Computed values

Y4NbN5 (space group I4) was studied in PET-OMAD-S (machine-learned potential) (remark: doubtful), where its formation energy from the elements equals -1.7 eV per atom.

Within DFT (r2SCAN), the neutral Ca vacancy (V_Ca) in BaCaCuBiO5 (space group P4mm) (36 atoms per supercell) is found to have a density of electronic states g(E) within roughly 0.4 eV on either side of the Fermi level of 0.165 states/eV per atom.

Co2Fe3Ni3 (space group P4mm) was studied in MEAM (force field), where its volume equals 11 Å3/atom.

Within DFT (r2SCAN), neutral As on the In site (As_In) (site 4 of 7) in In7PAs4Sb2 (space group P1) (28-atom cell, chemical potentials of the pure elements) is found to have an energy of formation of 2.0 eV.

The (100) surface of Mg3Ru (space group I4/mmm) (8.2 Å film) was studied in hybrid DFT (HSE06) (remark: doubtful: it includes the strain energy of another functional's geometry), where its surface energy γ equals 1.0 J/m^2.

The neutral Al vacancy (V_Al) in Heusler HfNi2Al (32-atom cell, chemical potentials of the pure elements) was studied in rMS-RPBEl (remark: doubtful: it includes the strain energy of another functional's geometry), where its energy of formation equals 3.4 eV.

Within DFT (PBEsol), a F-on-Cl substitution (F_Cl) in a sheet of OsO2Cl2 (1 out of 8) (remark: doubtful) is found to have a total spin magnetic moment of the cell of 0.383 Bohr magnetons and a highest spin magnetic moment among all atomic sites of 0.060 Bohr magnetons.

The (1 1 0) surface of CaPtAs (space group Pmc21) (7.8 Å thick film) was studied in DFT-LDA, where its valence band maximum below the vacuum level equals 3.8 eV.

Ag substituting for Pb in alpha-PbO (space group P4/nmm) (25% Ag) was studied in HSE06+D3(BJ), where its calculated width of the largest electronic gap close to EF equals 0.912 eV and its calculated occupied-unoccupied gap equals 0.000 eV. Experimentally, undoped PbO (litharge (α, tetragonal), P4/nmm) has a band gap of 1.9 eV.

Within DFT (PBEsol), the neutral P vacancy (V_P) in Y8GeP3S4 (space group R-3m) (32 atoms per supercell) (remark: doubtful) is found to have a density of electronic states g(E) within roughly 0.4 eV on either side of the Fermi level of 0.322 states/eV per atom.

Within r2SCAN+rVV10, a P-on-Ge substitution (P_Ge) in chalcopyrite MgGeAs2 (1 out of 8) is found to have a substitutional energy of 1.4 eV.

A Zn-on-Co substitution (Zn_Co) (next to 6 Co, 3 Fe and 3 Ni) in Fe3Co3Ni4 (space group P3m1) (with 16.7% zinc) was studied in DFT (r2SCAN), where its lattice parameter along the a axis equals 2.493 angstrom, its c equals 20.57 angstrom, its average of the 12 shortest interatomic distances from the doping site equals 2.543 angstrom and its relative change in volume per atom equals 1.227 %.

Within DFT (r2SCAN), RuRhNi2Cu8 (space group I4/mmm) (remark: doubtful: it includes the strain energy of another functional's geometry) is found to have a formation energy from the elements of 0.1 eV per atom.

The (0 1 0) surface of Sc3Ir2Co (space group Cmmm) (20.1 Å thick film) was studied in hybrid DFT (HSE06), where its calculated bandgap equals 0.0 eV.

MgZnNa4Si2Se8 (space group Amm2) was studied in DFT (r2SCAN) (remark: doubtful), where its hole effective mass mh* harmonically averaged over directions equals 1.071 mₑ.

Within r2SCAN+SOC, a P-on-Si substitution (P_Si) (site 5 of 8) in GeSi8C (space group Imm2) (1 out of 40) (remark: doubtful: it includes the strain energy of another functional's geometry) is found to have a substitutional energy of 0.0 eV.

Within DFT (r2SCAN), the (1 1 0) surface of LaY3Ag2 (space group P4/mmm) (5.1 Å thick film) is found to have an average nearest-neighbor distance of 2.978 angstrom, a slab thickness between the outermost nuclei of 2.531 angstrom and a minimum nearest-neighbour distance of 2.921 angstrom.

Within DFT (r2SCAN), cubic V3Si is found to have a lattice parameter along the a axis of 4.678 angstrom, a calculated density of 5.869 g/cm^3, an average nearest-neighbor distance of 2.408 angstrom and an average distance from V to its 14 nearest neighbors of 2.718 angstrom. Experiment gives it a = 4.721 Å (A15 (beta-W type), X-ray diffraction) and a density of 5.7 g/cm³ (A15).

GdPd2Ge2 (space group Fmmm) was studied in DFT (PBEsol), where its volume equals 18 Å3/atom.

Within BLYP, the (10-10) surface of Ta4W5 (space group P-3m1) (15.7 Å thick film) is found to have a density of electronic states g(E) within roughly 0.2 eV on either side of the Fermi level of 0.796 states/eV per atom.

Neutral Ir on the Y site (Ir_Y) in YIrSi (space group Pnma) (24-atom cell, chemical potentials of the pure elements) was studied in PET-OMAD-S (machine-learned potential), where its energy of formation equals 2.2 eV.

Within PET-OMat-S (machine-learned potential), LaZnRhGe2 (space group I-4m2) is found to have a formation energy from the elements of -0.7 eV per atom.

The (0 0 1) surface of PaCl4 (space group I41/amd) (9.4 Å thick film) was studied in hybrid DFT (HSE06), where its E_vac − E_CBM equals 4.0 eV.

Within r2SCAN+D3(BJ), Sn3GeSSe7 (space group Cm) is found to have a CBM effective mass of 0.39 mₑ.

MgGaAs (space group C2) was studied in DFT (r2SCAN), where its minimum nearest-neighbour distance equals 2.479 angstrom.

Within DFT (PBEsol), neutral Ti on the Zn site (Ti_Zn) in MgTiZn2 (space group P4/mmm) (32 atoms per supercell) is found to have a density of electronic states g(E) within roughly 0.4 eV on either side of the Fermi level of 0.682 states/eV per atom.

Within GAM, a neutral Ni vacancy in LaNi2GeN (space group C2/c) (30-atom cell) is found to have a density of electronic states g(E) within roughly 0.4 eV on either side of the Fermi level of 0.661 states/eV per atom.

The (001) surface of VMo2 (space group C2/m) (8.7 Å film) was studied in r2SCAN+rVV10, where its density of electronic states g(E) within roughly 0.2 eV on either side of the Fermi level equals 0.721 states/eV per atom.

Neutral Cu on the Fe site (Cu_Fe) in CuMnFe4O8 (space group F-43m) (28 atoms per supercell) was studied in r2SCAN+rVV10 (remark: doubtful), where its density of electronic states g(E) within roughly 0.4 eV on either side of the Fermi level equals 0.422 states/eV per atom, its spin polarization around the Fermi energy equals 77.35 %, its total spin magnetic moment of the cell equals 40.99 Bohr magnetons and its highest spin magnetic moment among all atomic sites equals 4.024 Bohr magnetons.

Mg2Zn4S5Te (space group Cm) was studied in MACE-MPA-0 (machine-learned potential), where its formation energy from the elements equals -0.9 eV per atom.

Within rVV10, the neutral W vacancy (V_W) (site 1 of 3) in W3ReS2Se6 (space group Pm) (24-atom cell, chemical potentials of the pure elements) is found to have an energy of formation of 4.1 eV.

Within sX-LDA, the (1 1 0) surface of Rb2PtH6 (space group Fm-3m) (8.9 Å thick film) is found to have a calculated bandgap of 4.2 eV.